| Formula | Space group | Case | Theory | Result |
|---|---|---|---|---|
| palmierite-type Ba3Nb2O8 | - | sulfur-for-oxygen substitution (5-fold site), S doping level: 12.5% | HSE | a-axis length 6.598 Å; c lattice constant 21.03 Å; mean distance between the dopant and the closest atom 2.328 Å; relative change in volume per atom 11.27 % |
| Cd3SSe2 | No. 186 | - | HSE | a-axis length 4.287 Å; c lattice constant 20.97 Å; ρ 5.248 g cm⁻³; nearest-neighbor distance averaged over all atoms 2.603 Å; shortest interatomic distance 2.552 Å |
| Cd5Hg3Se4Te4 | No. 6 | gallium-for-mercury substitution (site 1 of 3), 1 in every 6 substituted | r²SCAN | a-axis length 7.315 Å; lattice parameter b 4.526 Å; c lattice constant 15.48 Å; mean dopant–neighbour distance over the 4 closest atoms 2.547 Å; relative change in volume per atom -0.480 % |
| niobium monosulfide | No. 164 | fluorine-for-sulfur substitution, 1 in every 18 substituted | r²SCAN | a-axis length 3.286 Å; c lattice constant 6.685 Å; relative change in volume per atom 0.108 % |
| LaYInGa | No. 99 | - | r²SCAN | a-axis length 3.743 Å; c lattice constant 7.615 Å; ρ 6.418 g cm⁻³; nearest-neighbor distance averaged over all atoms 3.183 Å; shortest interatomic distance 3.101 Å |
| Ti3In | No. 223 | cadmium-for-indium substitution, 1 in every 8 substituted | r²SCAN | a-axis length 5.228 Å; mean dopant–neighbour distance over the 12 closest atoms 2.911 Å; relative change in volume per atom -0.305 % |
| gamma-MoC | P-6m2 | Lu substituting for Mo, 1 in 18 | r²SCAN | a-axis length 2.932 Å; c lattice constant 2.828 Å; mean dopant–neighbour distance over the 6 closest atoms 2.318 Å; relative change in volume per atom 1.853 % |
| WMo3Se4Te4 | No. 25 | - | r²SCAN+rVV10 | a-axis length 3.428 Å; lattice parameter b 13.78 Å; c lattice constant 5.913 Å |
| InSbO3 | No. 160 | germanium-for-antimony substitution, 1 in every 7 substituted | HSE | a-axis length 5.939 Å; c lattice constant 7.792 Å; mean dopant–neighbour distance over the 3 closest atoms 1.797 Å; relative change in volume per atom 0.161 % |
| cubic Laves phase TiCr2 | - | molybdenum-for-chromium substitution, 1 in every 16 substituted | r²SCAN | a-axis length 6.861 Å; mean dopant–neighbour distance over the 6 closest atoms 2.482 Å; relative change in volume per atom 1.668 % |
| BeCd3Se4 | P-43m | Ga substituting for Cd, 1 in 12 | r²SCAN | a-axis length 5.881 Å; mean dopant–neighbour distance over the 4 closest atoms 2.562 Å; relative change in volume per atom -0.066 % |
| La2AuCu4Sn3 | No. 21 | iron-for-copper substitution (site 1 of 3), 1 in every 12 substituted | r²SCAN | a-axis length 6.338 Å; lattice parameter b 6.381 Å; c lattice constant 10.38 Å; mean dopant–neighbour distance over the 4 closest atoms 2.605 Å; relative change in volume per atom 0.319 % |
| NbMo3S4Se4 | No. 8 | - | r²SCAN+D3(BJ) | a-axis length 12.62 Å; lattice parameter b 3.288 Å; c lattice constant 11.40 Å; ρ 5.869 g cm⁻³; nearest-neighbor distance averaged over all atoms 2.455 Å; lattice angle β of the conventional cell 99.17 degrees |
| ScZrRuIr | F-43m | - | r²SCAN | a-axis length 6.479 Å |
| Hf2VS4Te2 | - | nitrogen-for-sulfur substitution (next to 1 Hf and 2 V) in a sheet, 1 in every 12 substituted | r²SCAN | a-axis length 3.541 Å; lattice parameter b 19.25 Å; thickness d from the bottommost to the topmost atom 3.722 Å; mean dopant–neighbour distance over the 3 closest atoms 1.940 Å; relative variation of the area per atom -1.305 % |
| FeGa5 | I4/mcm | - | GGA-PBEsol | a-axis length 6.261 Å; c lattice constant 9.447 Å |